Simulation summary

| Crystal | System | Method | Remark | Result |
|---|---|---|---|---|
| thermal ALD of Ni2Si on Ni-terminated δ-Ni2Si(100) (axes b < a < c) from Ni(EtCp)2, then SiH4, then H2 | doses: 10 Pa for 2 s then 100 Pa for 10 s then 100 Pa for 10 s, with 5 s purges | a mean-field microkinetic model on rev-vdW-DF2 (worse than guessing on published processes) | this model missed its lab check; growth from the precursor alone may be false; the model has no sink for the precursor's carbon, so any that stays limits growth; saturation is unsure, as dense layers rebuild the surface; by-products leave only because the model's crowding weakens their binding; self-limited growth, off the film's composition, with solid SiC favoured | net growth per cycle of nickel at a deposition temperature of 100 °C 0.19 atoms/nm²; net growth per cycle of silicon at a deposition temperature of 100 °C 0.38 atoms/nm² |
| thermal ALD of NiSi on Ni/Si-terminated NiSi(111) from Ni(dmap)2, then SiHCl3, then H2 | doses: 10 Pa for 2 s then 100 Pa for 10 s then 100 Pa for 10 s, with 5 s purges, dmap: 1-dimethylamino-2-propoxide | a mean-field microkinetic model on RPBE//rev-vdW-DF2 (worse than guessing on published processes) | this model missed its lab check; the precursor already loosens a ligand as it lands; the model has no sink for the precursor's carbon, so any that stays limits growth; saturation is unsure, as dense layers rebuild the surface; no growth of NiSi, with solid SiO2 favoured; that may be false, as this functional puts deposition too far uphill | net growth per cycle of nickel at a deposition temperature of 100 °C 0.00 atoms/nm²; net growth per cycle of silicon at a deposition temperature of 100 °C 0.00 atoms/nm²; net growth per cycle of nickel at a deposition temperature of 200 °C 0.00 atoms/nm²; net growth per cycle of silicon at a deposition temperature of 200 °C 0.00 atoms/nm² |
| NiSi$_{2}$ deposition on silicon-terminated NiSi$_{2}$(111) by thermal ALD with alternating pulses of Ni[MeC(NMe)2]2 (first) and SiH$_{4}$ | doses: 10 Pa for 2 s then 100 Pa for 10 s, with 5 s purges, Me-amd: N,N'-dimethylacetamidinate | a mean-field microkinetic model on RPBE//rev-vdW-DF2 (worse than guessing on published processes) | this model missed its lab check; growth from the precursor alone may be false; the precursor already loosens a ligand as it lands; the model has no sink for the precursor's carbon, so any that stays limits growth; saturation is unsure, as dense layers rebuild the surface; no growth of NiSi2, with solid C favoured; that may be false, as this functional puts deposition too far uphill; not yet steady | net growth per cycle of nickel at a deposition temperature of 200 °C 0.0097 atoms/nm²; net growth per cycle of silicon at a deposition temperature of 200 °C 0.0079 atoms/nm²; net growth per cycle of nickel at a deposition temperature of 300 °C 0.00 atoms/nm²; net growth per cycle of silicon at a deposition temperature of 300 °C 0.00 atoms/nm² |